First-principles data

r²SCAN run on ruthenium aluminide (No. 221), under a constant hydrostatic tension of 2 GPa, in tension along [100], other stresses relaxed, stress and strain counted from the hydrostatic state finished: min. Ru-Ru distance at max. stress (neighbors defined at zero strain) = 2.86 Å, longest Ru–Ru bond length at peak stress (bonds as defined in the unstrained crystal) = 3.48 Å, min. Al-Al distance at max. stress (neighbors defined at zero strain) = 2.86 Å, longest Al–Al bond length at peak stress (bonds as defined in the unstrained crystal) = 3.48 Å, shortest Ru–Al bond length at peak stress among bonds present in the unstrained crystal = 2.67 Å, max. Ru-Al interatomic distance at max. stress (zero-strain neighbor list) = 2.67 Å